Simulation summary

Crystal, Symmetry, Case, Method, Result
tetragonal CuAg2Ta, P4/mmm, -, r²SCAN, heat of formation 0.26 eV per atom
SbB2NAs2, Imm2, at 1 GPa, HSE06+D3(BJ), calculated Eg 0.00 eV